DFT results

atomic N adsorbed on tetragonal WSi$_{2}$(112) with Si termination, the most weakly bound atom of an adsorbed layer of 9.7 N atoms/nm² (8 per cell), with the others left on the surface, most stable site
functional: rev-vdW-DF2
remark: the layer reconstructs the surface, and other reconstructions may be lower; metastable, as a structure with one of the layer's atoms under the surface lies lower
h_N above the clean-surface top atomic plane: 0.36 Å
minimum N–Si interatomic distance: 1.69 Å
minimum N–W interatomic distance: 2.28 Å
shortest distance from this nitrogen atom to another nitrogen atom of the layer: 2.63 Å
q$_{Bader}$(N): -1.91 e

subsurface interstitial N under the Al-terminated γ-TiAl(110) surface, indices of the four-atom cell, the most weakly bound atom of an adsorbed layer of 4.4 N atoms/nm² (3 per cell), with the others left on the surface, most stable site up to 2.15 Å deep
functional: rev-vdW-DF2
h_N above the clean-surface top atomic plane: -2.67 Å
minimum N–Ti interatomic distance: 2.03 Å
minimum N–Al interatomic distance: 2.06 Å
shortest distance from this nitrogen atom to another nitrogen atom of the layer: 4.00 Å
q$_{Bader}$(N): -2.13 e